First-principles data

r2SCAN meta-GGA run on BaAlSn in P-6m2, 119Sn Mössbauer spectrum finished: isomer shift against CaSnO3 or SnO2 (Sn) = 1.76 mm/s, quadrupole splitting (Sn) = 0.39 mm/s, field gradient Vzz (Sn) = -4.67 ×10²¹ V/m², field gradient's asymmetry (Sn) = 0.00
r2SCAN meta-GGA run on hexagonal intermetallic Ba2Sr3In5Sn in P-6m2, Sn-119 Mossbauer data finished: isomer shift against CaSnO3 or SnO2 (Sn) = 1.96 mm/s, quadrupole splitting (Sn) = -0.13 mm/s, field gradient Vzz (Sn) = 1.59 ×10²¹ V/m², field gradient's asymmetry (Sn) = 0.00
r2SCAN meta-GGA run on cubic intermetallic Ni2ZnSn in Fm-3m, Sn-119 Mossbauer data finished: isomer shift against CaSnO3 or SnO2 (Sn) = 1.30 mm/s, quadrupole splitting (Sn) = 0.00 mm/s
r2SCAN meta-GGA run on monoclinic intermetallic Pd8Pt2Sn in C2/m, Sn-119 Mossbauer data finished: isomer shift against CaSnO3 or SnO2 (Sn) = 1.39 mm/s, quadrupole splitting (Sn) = 0.13 mm/s, field gradient Vzz (Sn) = -1.54 ×10²¹ V/m², field gradient's asymmetry (Sn) = 0.49
r2SCAN+rVV10 run on tetragonal thallium tin selenide Tl4SnSe3 in I4/mcm, Sn-119 Mossbauer data finished: isomer shift against CaSnO3 or SnO2 (Sn) = 3.70 mm/s, quadrupole splitting (Sn) = 0.26 mm/s, field gradient Vzz (Sn) = -3.14 ×10²¹ V/m², field gradient's asymmetry (Sn) = 0.00
r2SCAN meta-GGA run on trigonal intermetallic MgIn6Sn2 in P-3m1, Sn-119 Mossbauer data finished: isomer shift against CaSnO3 or SnO2 (Sn) = 2.44 mm/s, quadrupole splitting (Sn) = 0.72 mm/s, field gradient Vzz (Sn) = -8.72 ×10²¹ V/m², field gradient's asymmetry (Sn) = 0.00
r2SCAN meta-GGA run on Zn2Sn3O8 in P63mc, 119Sn Mössbauer spectrum finished: isomer shift against CaSnO3 or SnO2 (Sn) = 0.24 mm/s, quadrupole splitting (Sn) = -0.84 mm/s, field gradient Vzz (Sn) = 10.0 ×10²¹ V/m², field gradient's asymmetry (Sn) = 0.23
r2SCAN meta-GGA run on PdSn4 in P4/nbm, 119Sn Mössbauer spectrum finished: isomer shift against CaSnO3 or SnO2 (Sn) = 2.54 mm/s, quadrupole splitting (Sn) = -0.67 mm/s, field gradient Vzz (Sn) = 7.72 ×10²¹ V/m², field gradient's asymmetry (Sn) = 0.57
r2SCAN meta-GGA run on monoclinic mercury tin fluoride Hg2SnF8 in C2/m, Sn-119 Mossbauer data finished: isomer shift against CaSnO3 or SnO2 (Sn) = -0.29 mm/s, quadrupole splitting (Sn) = 0.27 mm/s, field gradient Vzz (Sn) = -3.22 ×10²¹ V/m², field gradient's asymmetry (Sn) = 0.06
r2SCAN meta-GGA run on tetragonal intermetallic Zr2Ir2Sn in P4/mbm, Sn-119 Mossbauer data finished: isomer shift against CaSnO3 or SnO2 (Sn) = 1.73 mm/s, quadrupole splitting (Sn) = -0.52 mm/s, field gradient Vzz (Sn) = 6.33 ×10²¹ V/m², field gradient's asymmetry (Sn) = 0.00
r2SCAN meta-GGA run on monoclinic bismuth tin oxide Bi5Sn2O12 in C2/m, Sn-119 Mossbauer data finished: isomer shift against CaSnO3 or SnO2 (Sn) = 0.21 mm/s, quadrupole splitting (Sn) = -0.59 mm/s, field gradient Vzz (Sn) = 7.07 ×10²¹ V/m², field gradient's asymmetry (Sn) = 0.27
r2SCAN+rVV10 run on tetragonal lanthanum tin antimonide LaSnSb2 in P4/mmm, Sn-119 Mossbauer data finished: isomer shift against CaSnO3 or SnO2 (Sn) = 2.71 mm/s, quadrupole splitting (Sn) = -0.94 mm/s, field gradient Vzz (Sn) = 11.4 ×10²¹ V/m², field gradient's asymmetry (Sn) = 0.00
r2SCAN meta-GGA run on monoclinic intermetallic La2Mg3Sn2 in C2/m, Sn-119 Mossbauer data finished: isomer shift against CaSnO3 or SnO2 (Sn) = 1.87 mm/s, quadrupole splitting (Sn) = -0.80 mm/s, field gradient Vzz (Sn) = 8.55 ×10²¹ V/m², field gradient's asymmetry (Sn) = 0.92
r2SCAN+rVV10 run on monoclinic thallium plutonium tin sulfide Tl2PuSnS4 in P2/m, Sn-119 Mossbauer data finished: isomer shift against CaSnO3 or SnO2 (Sn) = 3.50 mm/s, quadrupole splitting (Sn) = 0.11 mm/s, field gradient Vzz (Sn) = -1.22 ×10²¹ V/m², field gradient's asymmetry (Sn) = 0.69
r2SCAN meta-GGA run on MgInSn in P2/m, 119Sn Mössbauer spectrum finished: isomer shift against CaSnO3 or SnO2 (Sn) = 2.56 mm/s, quadrupole splitting (Sn) = -0.34 mm/s, field gradient Vzz (Sn) = 3.78 ×10²¹ V/m², field gradient's asymmetry (Sn) = 0.67
r2SCAN meta-GGA run on tetragonal intermetallic La2ZnSn in P4/mmm, Sn-119 Mossbauer data finished: isomer shift against CaSnO3 or SnO2 (Sn) = 2.00 mm/s, quadrupole splitting (Sn) = 0.62 mm/s, field gradient Vzz (Sn) = -7.42 ×10²¹ V/m², field gradient's asymmetry (Sn) = 0.00
r2SCAN meta-GGA run on Mg3AgSn2 in P4/mmm, 119Sn Mössbauer spectrum finished: isomer shift against CaSnO3 or SnO2 (Sn) = 2.49 mm/s, quadrupole splitting (Sn) = 0.58 mm/s, field gradient Vzz (Sn) = -7.03 ×10²¹ V/m², field gradient's asymmetry (Sn) = 0.00
r2SCAN+rVV10 run on orthorhombic rubidium sodium tin chloride RbNa2Sn2Cl7 in Imm2, Sn-119 Mossbauer data finished: isomer shift against CaSnO3 or SnO2 (Sn) = 4.01 mm/s, quadrupole splitting (Sn) = 0.66 mm/s, field gradient Vzz (Sn) = -7.99 ×10²¹ V/m², field gradient's asymmetry (Sn) = 0.06
r2SCAN meta-GGA run on tetragonal intermetallic ZrPd5Sn in P4/mmm, Sn-119 Mossbauer data finished: isomer shift against CaSnO3 or SnO2 (Sn) = 1.66 mm/s, quadrupole splitting (Sn) = 0.29 mm/s, field gradient Vzz (Sn) = -3.45 ×10²¹ V/m², field gradient's asymmetry (Sn) = 0.00
r2SCAN meta-GGA run on trigonal radium manganese tin oxide Ra3MnSn2O9 in P-3m1, Sn-119 Mossbauer data finished: isomer shift against CaSnO3 or SnO2 (Sn) = 0.15 mm/s, quadrupole splitting (Sn) = 0.02 mm/s, field gradient Vzz (Sn) = -0.25 ×10²¹ V/m², field gradient's asymmetry (Sn) = 0.01
r2SCAN meta-GGA run on orthorhombic gold tin arsenide Au14SnAs in Amm2, Sn-119 Mossbauer data finished: isomer shift against CaSnO3 or SnO2 (Sn) = 2.22 mm/s, quadrupole splitting (Sn) = 0.16 mm/s, field gradient Vzz (Sn) = -1.88 ×10²¹ V/m², field gradient's asymmetry (Sn) = 0.53
r2SCAN+rVV10 run on trigonal thallium lead tin bromide TlPbSnBr6 in P-31c, Sn-119 Mossbauer data finished: isomer shift against CaSnO3 or SnO2 (Sn) = 2.86 mm/s, quadrupole splitting (Sn) = 0.02 mm/s, field gradient Vzz (Sn) = -0.184 ×10²¹ V/m², field gradient's asymmetry (Sn) = 0.06
r2SCAN meta-GGA run on Ti4SnC2Te in P-6m2, 119Sn Mössbauer spectrum finished: isomer shift against CaSnO3 or SnO2 (Sn) = 2.08 mm/s, quadrupole splitting (Sn) = 2.59 mm/s, field gradient Vzz (Sn) = -31.3 ×10²¹ V/m², field gradient's asymmetry (Sn) = 0.00
r2SCAN meta-GGA run on monoclinic ordered Ba2Sn0.5Ge0.5 in C2/c, Sn-119 Mossbauer data finished: isomer shift against CaSnO3 or SnO2 (Sn) = 1.97 mm/s, quadrupole splitting (Sn) = -1.23 mm/s, field gradient Vzz (Sn) = 14.6 ×10²¹ V/m², field gradient's asymmetry (Sn) = 0.30